Computed values

Q: What does DFT-r2SCAN give for fluorite-type SrF₂(110) (film 12.2 angstroms in thickness)?
A: The EA is 0.48 eV.

Q: What does DFT (LDA) give for a nanosheet of InS (P6₃/mmc, No. 194) (1 layer thick)?
A: The EA is 4.76 eV.

Task: estimate the HSE06@PBE result for neutral V_Se (6-fold site) in a sheet of Y₂Se₃ (35-atom simulation cell).
Answer: EA 4.16 eV

Q: What does DFT-PBE give for the (010) surface of SnSi5 (Imm2) (11.9 Å film, hydrogen-capped)?
A: The EA is 3.71 eV.

Q: What does LDA+SOC give for a sheet of W2S3Te (Pmc21) (2 layers) (remark: doubtful)?
A: The EA is 3.68 eV.

Q: What does MS2 give for Ge(001) (slab thickness 8.5 Å, H-passivated)?
A: The EA is 3.43 eV.

Q: What does DFT (LDA) give for cubic ZrOS(001) (film 11.5 angstroms in thickness)?
A: The EA is 3.18 eV.

Experiment gives SnO (P4/nmm) an electron affinity of 3.8 eV (printed film about 4 nm thick, UPS).
Q: What does rev-vdW-DF2 give for a sheet of SnO (Pbcm) (2 layers)?
A: The EA is 3.23 eV.

Q: What does DFT (LDA) give for a nanosheet of ScCl₃ (R3̄, No. 148) (1 layer thick)?
A: The EA is 4.60 eV.

Q: What does HSE06@PBE give for WBaO₄(110) (I4₁/amd, No. 141) (film 5.7 angstroms in thickness)?
A: The EA is 2.02 eV.

Q: What does WC give for AlIn₂As₃(010) (Imm2, No. 44) (film 6.3 angstroms in thickness)?
A: The EA is 4.52 eV.

Task: estimate the DFT-PBEsol result for the (010) surface of SnGeSb2Se2Te3 (Cm) (5.9 Å film).
Answer: EA 3.73 eV

Task: estimate the DFT-PBEsol result for the (110) surface of BaSrO2 (P4/mmm) (10.7 Å film).
Answer: EA 1.04 eV

Task: estimate the DFT-PBE result for the (0001) surface of α-quartz BeF2 (P3121) (7.0 Å film).
Answer: EA 1.95 eV

Q: What does DFT-PBEsol give for a nanosheet of BN?
A: The EA is 1.24 eV.

Q: What does DFT (LDA) give for a nanosheet of TiPbCl₆ (R3, No. 146) (1 layer thick) (remark: doubtful)?
A: The EA is 5.81 eV.

Q: What does DFT-PBE give for the (0001) surface of beta-Ge3N4 (P63/m) (6.2 Å film)?
A: The EA is 5.12 eV.

As measured, KCl (Fm-3m) has an electron affinity of 0.413 eV.
Task: estimate the PBE0@PBE result for KCl(001) (film 6.2 angstroms in thickness).
Answer: EA 0.72 eV

Q: What does DFT (LDA) give for TiZrO₄(010) (Pc, No. 7) (film 5.0 angstroms in thickness)?
A: The EA is 4.87 eV.

Task: estimate the DFT-r2SCAN result for AlGaIn₂Sb₄(112̄0) (P3m1, No. 156) (film 11.2 angstroms in thickness).
Answer: EA 3.81 eV

Task: estimate the DFT-PBE result for HgCdSeTe(112̄0) (P3m1, No. 156) (film 6.8 angstroms in thickness).
Answer: EA 4.10 eV

Q: What does DFT-HSE06 give for a nanosheet of ZnPS₃ (C2/m, No. 12) (2-layer slab)?
A: The EA is 3.48 eV.

Task: estimate the MS2 result for Ge₃Si(112̄0) (P3m1, No. 156) (slab thickness 5.9 Å, H-passivated).
Answer: EA 2.92 eV

Task: estimate the LAK result for the (11-20) surface of SnGe2S3 (P3m1) (3.8 Å film).
Answer: EA 3.64 eV